Calculated properties

crystal; system; theory; ECN(Sr); d_mean(Sr), bond length [Å]; ECN(Hf); d_mean(Hf), bond length [Å]; ECN(O); d_mean(O), bond length [Å]
Sr-doped m-HfO2 (P21/c), 3.12 cat% Sr, with 1.56% compensating O vacancies; epitaxially strained to the (111) plane of the polar phase at +3% biaxial strain, in its own lowest-energy orientation, single Hf31SrO63 SQS; r2SCAN+rVV10; 5.8; 2.413; 6.6; 2.126; 3.3; 2.126